monoclinic ZrO2 [P21/c], Cl on O's site next to Y on Zr's site, charge +1, spin 1/2, on the O site with 3 Zr at a mean 2.09 Å, about C1 symmetry, nucleus: Zr with 6 O at 2.04 to 2.23 Å and 1 Cl at 2.57 Å, 4.92 Å from the atom with the most spin by DD-PBE0 on HSE06 geometries (remark: this charge is never the stable one; the isotropic part is numerically unsure by about 3 MHz; the isotropic part lacks core polarization) → ⁹¹Zr Fermi contact term A_iso -8.93 MHz
HZO (HfZrO4) [Pc, No. 7], Cr_Hf defect, polar orthorhombic phase, Hf and Zr in alternate (001) planes, charge +1, spin 1/2, about C1 symmetry, nucleus: Zr with 7 O at 2.03 to 2.30 Å, 3.33 Å from the atom with the most spin by HSE06 (remark: hardly checked against measurements for such a metal; may be spin-contaminated; the isotropic part is numerically unsure by about 3 MHz; the isotropic part lacks core polarization) → ⁹¹Zr Fermi contact term A_iso -12.8 MHz